DFT results

HSE run on V_Si near the interface of HfO2/SiO2 on Si(110), 6.5 Å into the Si from interface 4, the lower (110) face of Si against SiO2, at a site bonded to 4 Si (remark: one site in one model; a nearby site is lower; a lower state of another sort isn't counted; this method missed its lab check) finished: transition level above valence band of Si (0/-1) = 0.70 eV, transition level below conduction band of Si (0/-1) = 0.42 eV, transition level above valence band of amorphous HfO2 (0/-1) = 3.27 eV, transition level below conduction band of amorphous HfO2 (0/-1) = 2.28 eV, transition level above valence band of amorphous SiO2 (0/-1) = 4.28 eV, transition level below conduction band of amorphous SiO2 (0/-1) = 3.19 eV
HSE run on Si vacancy near the interface of a pseudomorphic Ge layer grown on Si(001), 7.5 Å deep on the Si side of interface 1, 4 Si bonds at the site (remark: one site in one model; one charge is only metastable; this method missed its lab check) finished: transition level above valence band of Si (-1/-2) = 0.86 eV, transition level below conduction band of Si (-1/-2) = 0.26 eV
TASK run on O-vacancy–2H complex near the interface of a Si4O5N2 overlayer on Si(001), at a depth of 0.6 Å in the Si from interface 2 (remark: one site in one model; a metastable level in HSE06; the same calculation in HSE06 missed its lab check) finished: transition level above valence band of Si (+2/+1) = 0.29 eV
HISS run on extra hydrogen atom in an interstitial position near the (001) Si/SiO2 boundary (atomistic model 2), interface 2, 7.0 Å deep in Si, 2 bonded Si neighbours when charged +1, 1 when charged -1 (remark: one site in one model; a metastable level in HSE06; its depth differs with its charge; the same calculation in HSE06 missed its lab check) finished: transition level above valence band of Si (0/-1) = 0.98 eV
TASK run on near-interface O interstitial in Al2O3/Si(001), interface 2, lower Si (001) face/Al2O3, 1.9 Å on the Si side, 2 Si coordination for charge 0, 2 Si coordination for charge -2 (remark: one site in one model; includes a wider rearrangement of the stack; its rebonding leaves an atom further out short of a bond; not converged with the cell's size; its depth differs with its charge; the same calculation in HSE06 missed its lab check) finished: transition level above valence band of Si (0/-2) = 0.81 eV
r²SCAN run on a Si dangling bond (backed by two Si and one O) with Sb in place of the Si near the interface of HfO2 on Si(001), 0.6 Å into the Si from interface 2, the lower (001) face of Si against HfO2 (remark: one site in one model; one charge is only metastable; the same calculation in HSE06 missed its lab check) finished: transition level above valence band of Si (0/-1) = 0.88 eV, transition level above valence band of Si (0/-2) = 0.85 eV, transition level above valence band of Si (-1/-2) = 0.83 eV
HISS run on an N vacancy with added 2 H near the interface of Si3N4 on Si(001), 3.7 Å into the amorphous Si3N4 from interface 1 (remark: one site in one model; a metastable level in HSE06; the defect moves or rebonds away from this site; the same calculation in HSE06 missed its lab check) finished: transition level above valence band of Si (0/-1) = 0.07 eV
HISS run on near-interface V_O in a ZrO2/SiO2/Si(001) heterostructure, d = 2.8 Å on the amorphous ZrO2 side of interface 3 (second SiO2/ZrO2 interface), coordinated by 4 Zr (remark: one site in one model; a metastable level in HSE06; the glass itself may hold the carrier; the defect moves or rebonds away from this site; a lower structure may be missing; the same calculation in HSE06 missed its lab check) finished: transition level above valence band of Si (+2/+1) = 1.33 eV
TASK run on an O vacancy near the interface of Hf0.5Zr0.5O2/SiO2 on Si(001), 3.6 Å into the amorphous Hf0.5Zr0.5O2 from interface 2, the first interface of SiO2 with Hf0.5Zr0.5O2, at a site bonded to 1 Hf + 3 Zr (remark: one site in one model; one charge is only metastable; the glass itself may hold the carrier; the defect moves or rebonds away from this site; a nearby site is lower; a lower state of another sort isn't counted; not converged with the cell's size; a lower structure may be missing; the same calculation in HSE06 missed its lab check) finished: transition level above valence band of Si (+2/+1) = 1.12 eV